DFT results

strontium indium aluminum oxide (Sr$_2$InAlO$_5$) in P2$_1$/c was studied in DFT (r2SCAN), where its mean atomic volume equals 14.0 Å^3/atom.

nickel scandium selenide (NiSc$_2$Se$_5$) in P$\bar{3}$m1 was studied in r2SCAN+rVV10, where its mean atomic volume equals 22.4 Å^3/atom.

magnesium tantalum nitride (MgTaN$_2$) in P6$_3$/mmc was studied in DFT (r2SCAN), where its mean atomic volume equals 10.3 Å^3/atom.

Within DFT (r2SCAN), strontium indium ruthenium oxide (SrInRuO$_5$) in P$\bar{1}$ is found to have a mean atomic volume of 14.7 Å^3/atom.